First-principles data

* Cu3Na3S2Se (Cmcm), gap: HSE06, wavelength: 589, thickness: 500: an independent-particle absorption spectrum with spin-orbit coupling (r2SCAN, with HSE06's shift) calculated absorption onset offset E_onset − E_g including SOC 0.00 eV, n(589 nm) with SOC 2.62, birefringence at 589 nm with SOC 0.584